Computed values

r2SCAN+rVV10 run on amorphous-state AlOF, ligand transfer F* + AlH(CH3)2 → H* + AlF(CH3)2, which hands H to a top Al atom (originally bonded to 4 F and 2 O), 1.39 nm^2 surface supercell (remark: one site of one small amorphous model; the saddle may be that of another motion; the starting site has a lower form) finished: q_TS(F) of the reacting atom (Bader) = -0.92 e, q_TS(H) of the reacting atom (Bader) = -0.74 e